Crystal; Symmetry; System; Method; Remark; Result
Ca6Ag16N; Im-3m, No. 229; r2SCAN structure; LAK; -; ρλ at constant λ 24.9 ×10⁻¹⁶ Ω m²
amorphous InGaZnO4; -; "O atom (of a hydroxyl; neighbours Ga at 1.90 Å (which has 4 O), In at 2.32 Å (6 O); H at 0.982 Å; 0.98 Å from the defect) at interstitial H (charge -1; as a hydroxyl; nearest metals Ga at 2.4 Å, Zn at 2.6 Å, In at 2.8 Å, Ga at 3.1 Å and Zn at 3.3 Å)"; r2SCAN; "such values missed their lab check; a learned potential made the glass; metals trap two of the electrons, and in HSE06 such forms are almost never as stable as charge +1; includes a lasting rearrangement of the glass"; "electric quadrupole coupling constant C_Q of the O-17 nucleus 7.29 MHz; η (EFG) 0.62"
β-Si3N4; -; Pb_{Si} center, net spin 1 μB at charge -1 and 0 μB at charge -2; DD-r2SCAN; "one charge is never the lowest (negative U); it has rearranged away from the named sites; such values missed their lab check"; "Franck–Condon shift dFC in charge state -1, from the geometry of charge state -2 1.21 eV; Franck–Condon shift dFC in charge state -2, from the geometry of charge state -1 2.89 eV"
the reaction CCHC* → CHC* + C* on Ru(0001); -; -; RPBE//rev-vdW-DF2; -; activation barrier relative to the adsorbed reactant 0.96 eV
amorphous InGaZnO_x (In/Ga/Zn molar ratio 1/3/6); -; "Zn atom (bonded to 5 O; 3.83 Å from the defect) at an O vacancy holding one H (charge +1; as H on metal; the missing O was bonded to 2 Ga and 2 Zn; nearest metals Ga at 1.9 Å, Zn at 2.1 Å, Zn at 2.5 Å, Ga at 3.0 Å and Zn at 3.1 Å)"; r2SCAN; "not checked against measurements; a learned potential made the glass; without the cell's charged background, about 0.2 eV higher per unit of positive charge; with the core hole its sign may differ"; "initial-state chemical shift of the Zn 1s binding energy from its mean in the defect-free film -0.58 eV; initial-state Zn 1s core-level binding energy shift relative to the same atom in the defect-free structure -0.02 eV"
gas-phase reaction [YCl3]2 → 2 YCl3; -; -; a collision-limit estimate on ωB97M(2)//PBE0-D3(BJ); not checked against measurements; "upper bound on log10(k∞/s⁻¹) at 200 °C -5.3; upper bound on log10(k∞/s⁻¹) at 300 °C -1.2; upper bound on log10(k∞/s⁻¹) at 400 °C 1.8"
nitrogen vacancy near the Si4O5N2/Si(001) interface; -; 4.1 Å into the amorphous Si4O5N2 from interface 1, at a site bonded to 3 Si; HISS; "one site in one model; the defect moves or rebonds away from this site; includes a wider rearrangement of the stack; the same calculation in HSE06 missed its lab check"; ε(+1/-1) − E_VBM, Si 1.12 eV
beta-SiC; -; 300 K, relaxation-time approximation; PBEsol (partly with r2SCAN force constants) + Boltzmann transport (3- and 4-phonon and isotope scattering); -; "phonon frequency f_10 at 10% of the accumulated κph 1.4 THz; phonon frequency f_50 at 50% of the accumulated κph 5.3 THz; phonon frequency f_90 at 90% of the accumulated κph 11 THz"
bixbyite In2O3; -; O_{i}–O_{i} complex, in its lowest form at each charge; r2SCAN; "the pair may not be bound; not checked against measurements"; "V_rel (q = +2, EF = VBM) 18.6 Å³; relaxation volume (charge state +2, electron reservoir at the CBM) 29.4 Å³; minimum dE_f/dε over defect orientations for biaxial tensile strain in the (001) plane, q = +2, EF at the VBM -240 meV/%; max. slope of formation energy vs. (001) biaxial tensile strain across orientational variants of the defect, q = +2, EF = VBM -118 meV/%; strain derivative of the defect formation energy for uniaxial stress along [110] (tensile strain positive), charge state +2, EF at the VBM, minimum over defect orientations -116 meV/%; maximum strain derivative of the defect formation energy over orientations, uniaxial tension along [110], charge state +2, Fermi level at the VBM -12 meV/%"
the gas-phase dissociation C2F5Br → CF3CFBr + F; -; parent molecule: bromopentafluoroethane; r2SCAN-D4//ωB97X-D3(BJ); not checked against measurements; bond strength (BDE, 0 K) 4.80 eV
O-vacancy defect in an a-In-Ga-O film composition of In:Ga = 1:5 (atomic); -; mean over samples, Fermi level at the conduction band minimum, against ½O2; HSE06 (relaxed in HSE06); "a learned potential made the glass; not checked against measurements"; "formation energy of the energetically most favourable site, charge +2 2.90 eV; formation energy of the energetically most favourable site, charge 0 2.70 eV"
slab of GaN with Si3N4-covered polar faces; -; "N atom (bonded to 3 Ga at 1.84 to 1.85 Å; 0.9 Å into the GaN from the interface at the N face (000-1) of GaN) in a stack"; HSE06 ΔSCF; "atoms' shifts narrowly missed their lab check; one small model of the interface"; N 1s binding energy shift relative to the average inside the GaN layer -1.14 eV